Computed values

r2SCAN+SOC run on AlB2-type YB2 (P6/mmm), Nb substituting for Y, 1 in 18 (remark: doubtful: it includes the strain energy of another functional's geometry) finished: substitution energy = -0.50 eV
SevenNet-0 (machine-learned potential) run on SrCaAuAl (Amm2, #38) finished: G_H = 10.34 GPa, Hill Young's modulus E_H = 27.30 GPa, isotropic Poisson ratio (VRH) = 0.320, isotropic aggregate V_P = 2.816 km s⁻¹, transverse sound velocity v_t of the polycrystalline aggregate = 1.449 km s⁻¹, θ_D from elastic constants = 156.1 K